Simulation summary

Na3MgNbO5 (P-1) by HSE06 → calculated direct band gap 5.26 eV